Simulation summary

DFT-PBEsol gives trigonal Na1 Rh1 S2 (P3̄m1) an energy of formation of -0.83 eV per atom.

PBE+U predicts that Eu3GaP3 (Cmce) has a theoretical gap between filled and empty bands at the mesh's k-points, which can be wider than the band gap (0 if under 0.1 eV) of 0.00 eV.

PET-OMat-S (machine-learned potential) gives tetragonal Ni1 Pd4 Pt5 (P4/mmm) a shear modulus (Hill average) of 53.55 GPa, a Young's modulus (Hill average) of 147.8 GPa, an elastic constant C11 of 308.3 GPa, an elastic constant C12 of 140.0 GPa, an elastic constant C13 of 178.9 GPa and an elastic constant C33 of 240.2 GPa.

WC gives tetragonal Au1 Fe4 Hf5 (P4/mmm) a density of states within about 0.2 eV of the Fermi level of 0.548 states/eV per atom.

CHGNet 0.3.0 (machine-learned potential) predicts that Sn5SiC4 (Cm) (at 8 GPa) has a volume of 16.5 Å³ per atom.

WC gives Pb2ZnS2Se (Cmc21) (-1% biaxial strain in the (001) plane) a mean electron mass of 0.37 electron masses.

rVV10 gives tetragonal C₃H₉In (P4₂/n) (at 1.5 GPa) a change in volume of -9.727 %.

In the lab, unstrained Se1 Sn1 (orthorhombic, Pnma) shows a band gap of 0.9 eV. DFT-HSE06 predicts that monoclinic Se1 Sn1 (P2₁/m) (-3% uniaxial strain along [100], other dimensions held) has a theoretical band gap of 0.64 eV.

DFT-r2SCAN predicts that TaW2 (Fd-3m) has a bulk modulus of 272 GPa.

SCAN predicts that rhombohedral B3 Re1 (R3̄m) (-1.5% biaxial strain in the (0001) plane) has a density of states within about 0.2 eV of the Fermi level of 0.269 states/eV per atom.

optPBE-vdW predicts that tetragonal Cu6 Ni1 Zn1 (P4/mmm) (-1.5% biaxial strain in the (001) plane) has a density of states within about 0.2 eV of the Fermi level of 0.378 states/eV per atom, an energy relative to the unstrained cell of 2.522 meV/atom and a mean in-plane stress, positive in tension of -2.248 GPa.

MACE-MPA-0+D3(BJ) (machine-learned potential) gives cubic H6 Li2 Pt1 (Fm3̄m) (-1% uniaxial strain along [110]) a volume of 8.0 Å³ per atom.

GLLB-SC predicts that a two-dimensional crystal of Hf2 S3 Se1 has a hole mass (harmonic mean over directions) of 0.268 m_e.

DFT-HSE06 predicts that tetragonal Cd2 Pb3 S5 (I4/mmm) has a volume of 24.3 Å³ per atom.

MACE-MPA-0 (machine-learned potential) gives cubic Ba1 Ca1 Nb1 O6 Ta1 (F4̄3m) (+2% uniaxial strain along [001]) an energy relative to the unstrained cell of 4.558 meV/atom and a uniaxial stress, positive in tension of 5.186 GPa.

HSEsol gives monoclinic Co1 Cu10 Ru1 (Cm) (Imm2 order) a theoretical band gap of 0.00 eV.